1. In$_{6}$Mg$_{2}$N (Fm$\bar{3}$m, No. 225): rMS-RPBEl volume 23.6 Å³ per atom
2. TiBr2I2 (Cmmm), +5.4% shear strain between [001] and [100]: r2SCAN+D3(BJ) hole mass (harmonic mean over directions) 1.226 m_e, energy relative to the unstrained cell 2.080 meV/atom, shear stress 0.376 GPa